Calculated properties

With r2SCAN+rVV10, we obtain for a (118) slab of tetragonal ordered MgTe$_{0.2}$Se$_{0.8}$ (space group I$\bar{4}$m2) a surface energy of 0.67 J m-2.